First-principles data

r2SCAN meta-GGA predicts that Si: silicon with 1 As and 2 Ga added, and 1 Si removed, structure dbc25b has an energy from the start of -0.39 eV.